Calculated properties

Calculations on a neutral missing Hf atom (VHf) (site 1 of 5) in Al3Hf12Zr (P4/mmm) (32-atom supercell) with rMS-RPBEl yield a density of states within about 0.4 eV of the Fermi energy of 0.992 states/eV per atom. Calculations on the (11-20) surface of LiSnBr3 (R3c) (7.2 Å film) with r²SCAN (remark: doubtful: it includes the strain energy of another functional's geometry) yield a surface energy γ of 0.1 J/m2. With PBEsol, we obtain for MgAg2SiS4 (I-42m) a Voigt–Reuss–Hill shear modulus of 18.05 GPa, a Hill-averaged Young's modulus of 49.75 GPa, an elastic tensor component C11 of 84.10 GPa, an elastic tensor component C12 of 61.39 GPa, an elastic tensor component C13 of 59.28 GPa and an elastic tensor component C33 of 84.14 GPa. With OFR2, we obtain for C5MoTi4 (R-3m) (remark: doubtful: it includes the strain energy of another functional's geometry) an enthalpy of formation of -0.9 eV per atom.